{"compound": "CuMg30FeO32", "space_group": "P4/mmm", "method": "r2SCAN+U", "formation energy from the elements [eV atom⁻¹]": -2.92}
{"compound": "Li4Fe3GaO8", "space_group": "R-3m", "method": "r2SCAN+U", "formation energy from the elements [eV atom⁻¹]": -2.00}
{"compound": "CaLaFeWO6", "space_group": "P1", "method": "r2SCAN+U", "formation energy from the elements [eV atom⁻¹]": -2.76}
{"compound": "CaLaTe2", "space_group": "R-3m", "method": "r2SCAN+rVV10", "formation energy from the elements [eV atom⁻¹]": -1.84}
{"compound": "Y5Pd4Zn", "space_group": "P4/mmm", "method": "r²SCAN", "formation energy from the elements [eV atom⁻¹]": -0.79}
{"compound": "La2Pd4SnP3", "space_group": "P-4m2", "method": "r²SCAN", "formation energy from the elements [eV atom⁻¹]": -0.98}
{"compound": "La2MgPd4Sn3", "space_group": "P-4m2", "method": "r²SCAN", "formation energy from the elements [eV atom⁻¹]": -0.85}
{"compound": "Ca7In2Ga", "space_group": "C2/c", "method": "r²SCAN", "formation energy from the elements [eV atom⁻¹]": -0.36}
{"compound": "La2TaIr3Si4", "space_group": "P-4m2", "method": "r²SCAN", "formation energy from the elements [eV atom⁻¹]": -0.93}
{"compound": "YRh2Ga2", "space_group": "P4/nmm", "method": "r²SCAN", "formation energy from the elements [eV atom⁻¹]": -0.88}
{"compound": "NaAmP2S6", "space_group": "P-1", "method": "r²SCAN", "formation energy from the elements [eV atom⁻¹]": -0.98}
{"compound": "Ca3Al2Sb4", "space_group": "Pnnm", "method": "r2SCAN+rVV10", "formation energy from the elements [eV atom⁻¹]": -0.84}
{"compound": "PbDyCuSe3", "space_group": "Pnma", "method": "r²SCAN", "formation energy from the elements [eV atom⁻¹]": -1.19}
{"compound": "Cs3BaPb2Cl9", "space_group": "P-3m1", "method": "r2SCAN+rVV10", "formation energy from the elements [eV atom⁻¹]": -2.08}
{"compound": "MgSn3Br2Cl6", "space_group": "C2/m", "method": "r2SCAN+rVV10", "formation energy from the elements [eV atom⁻¹]": -1.30}
{"compound": "AgGa2", "space_group": "P4/mmm", "method": "r²SCAN", "formation energy from the elements [eV atom⁻¹]": 0.05}